Computed values

crystal  space group  case  theory  remark  result
BaReF6  R-3m, No. 166  Mn replacing Re (Mn_Re), sublattice concentration 1/8  r²SCAN  -  net spin moment of the cell 24 μB; largest spin moment on one atom 2.583 μB
Ca2Br3Cl  Pm  Bi substituting for Ca (next to 5 Br and 1 Cl), 1 in 8  AM05  -  net spin moment of the cell 0.999 μB; largest spin moment on one atom 0.567 μB
LiCa3SbO6  R-3c  Na substituting for Ca, 1 in 12  r²SCAN  -  net spin moment of the cell 1 μB; largest spin moment on one atom 0.078 μB
InSiTe3  P-31m, No. 162  Bi replacing Si (Bi_Si), 8.33% Bi doping  rVV10  doubtful  net spin moment of the cell 0.447 μB; largest spin moment on one atom 0.065 μB
AmOCl  P4/nmm  Br substituting for Cl, 1 in 8  HSE06  -  net spin moment of the cell 48 μB; largest spin moment on one atom 5.973 μB
LaYO3 (lanthanum yttriate)  P-6m2, No. 187  neutral La vacancy defect (Vac_La), supercell of 30 atoms  vdW-DF2  -  net spin moment of the cell 3 μB; largest spin moment on one atom 0.231 μB
ScIn2CrS6  R3, No. 146  neutral Cr-on-Sc antisite defect (Cr_Sc), supercell of 40 atoms  MS-PBEl  -  net spin moment of the cell 15 μB; largest spin moment on one atom 3.008 μB
MnBiVO5  P1, No. 1  Hf replacing vanadium (Hf_V), sublattice concentration 1/4  PBEsol  -  net spin moment of the cell 1 μB; largest spin moment on one atom 3.985 μB
Ru3Co5Si8  R3, No. 146  Pt replacing Co (Pt_Co) (next to 7 Si), sublattice concentration 1/10  PBEsol  doubtful  net spin moment of the cell 1.774 μB
N2H3I3  P21/m, No. 11  neutral H vacancy defect (Vac_H) (site 1 of 2), supercell of 32 atoms  r²SCAN+rVV10  -  net spin moment of the cell 1 μB; largest spin moment on one atom 0.547 μB
CsLiFeS2  Cmme, No. 67  -  PBEsol  -  net spin moment of the cell 24 μB; largest spin moment on one atom 3.190 μB
PbAl2ZrO6  R3, No. 146  neutral Zr-on-Pb antisite defect (Zr_Pb), supercell of 70 atoms  TASK  -  net spin moment of the cell 1.991 μB; largest spin moment on one atom 0.815 μB
K2H6CoP2O8  C2/m, No. 12  S replacing O (S_O) (2-fold site), sublattice concentration 1/16  PBEsol  -  net spin moment of the cell 6 μB; largest spin moment on one atom 2.578 μB
rock-salt MgSe  Fm-3m  Ta substituting for Mg, 1 in 27  TASK  -  net spin moment of the cell 3.004 μB; largest spin moment on one atom 2.016 μB
SrY2O4  Cmcm  Na substituting for Sr, 25% Na  r²SCAN+D3(BJ)  -  net spin moment of the cell 1 μB; largest spin moment on one atom 0.134 μB
tetragonal PbTiO3  P4mm  V substituting for Ti, 1 in 8  GAM  doubtful: it relaxed to a cell whose proportions differ from the given one's by over 8%  net spin moment of the cell 1 μB; largest spin moment on one atom 1.035 μB
ScZn3InO6  R3m  Cd substituting for In, 1 in 4  r²SCAN  -  net spin moment of the cell 0.999 μB; largest spin moment on one atom 0.137 μB
wolframite indium orthotantalate  P2/c, No. 13  Ge replacing In (Ge_In), sublattice concentration 1/4  PBEsol+U  doubtful: the moment doesn't fit the electron count, so bands are partly filled on this k-mesh  net spin moment of the cell 0.502 μB; largest spin moment on one atom 0.158 μB
NiAs-type MgTe  P63/mmc  Fe substituting for Mg, 1 in 36  HSE06  -  net spin moment of the cell 4 μB; largest spin moment on one atom 3.542 μB
Mn3TeO8  P2, No. 3  neutral O vacancy defect (Vac_O) (site 3 of 4), supercell of 24 atoms  HSE06  -  net spin moment of the cell 22 μB; largest spin moment on one atom 3.570 μB
Cd4HgZnS6  P3m1  neutral Hg-on-S antisite (site 5 of 6), 36-atom cell  r²SCAN  doubtful: the moment doesn't fit the electron count, so bands are partly filled on this k-mesh  net spin moment of the cell 1.875 μB; largest spin moment on one atom 0.180 μB
6H-SiC  P63mc  Te substituting for Si (site 1 of 3), 1 in 24  GAM  doubtful  net spin moment of the cell 0.376 μB; largest spin moment on one atom 0.057 μB
LiFeAl2O6  C2/m, No. 12  Mn replacing Fe (Mn_Fe), sublattice concentration 1/5  DSH  not the ground state  net spin moment of the cell 14 μB; largest spin moment on one atom 3.720 μB
Hg3ZrSe2Cl6  P21/c, No. 14  Ga replacing Hg (Ga_Hg) (site 1 of 2), sublattice concentration 1/6  optB86b-vdW  -  net spin moment of the cell 0.967 μB; largest spin moment on one atom 0.226 μB
PtSe2Br2  -  neutral Se-on-Br antisite defect (Se_Br) in a sheet, supercell of 20 atoms  r²SCAN+rVV10  -  net spin moment of the cell 1 μB; largest spin moment on one atom 0.529 μB
SrZnO2 (strontium zincate)  P3121, No. 152  N replacing O (N_O), sublattice concentration 1/18  PBEsol  -  net spin moment of the cell 1 μB; largest spin moment on one atom 0.539 μB
Pd2Ni  I4/mmm, No. 139  neutral Ni vacancy defect (Vac_Ni), supercell of 27 atoms  PBEsol  doubtful  net spin moment of the cell 11.19 μB
LiScTi2O6  R3, No. 146  neutral Sc-on-Li antisite defect (Sc_Li), supercell of 40 atoms  r²SCAN+D3(BJ)  -  net spin moment of the cell 2 μB; largest spin moment on one atom 0.272 μB
ordered In0.5Al0.5N  Pm, No. 6  C replacing N (C_N) (site 2 of 8), 6.25% C doping  optPBE-vdW  doubtful: the k-mesh, or the interpolation on it, may be too coarse  net spin moment of the cell 0.498 μB; largest spin moment on one atom 0.137 μB
ZnBi2F12  -  neutral F vacancy defect (Vac_F) (site 3 of 6) in a sheet, supercell of 30 atoms  r²SCAN  doubtful  net spin moment of the cell 1 μB
alpha-vanadia  Pmmn, No. 59  Ga replacing vanadium (Ga_V), sublattice concentration 1/8  r²SCAN  -  net spin moment of the cell 2.001 μB; largest spin moment on one atom 1.329 μB
Li2BeSiTe4  I-4, No. 82  Co replacing Li (Co_Li) (site 1 of 2), sublattice concentration 1/8  optB86b-vdW  -  net spin moment of the cell 1.999 μB; largest spin moment on one atom 1.703 μB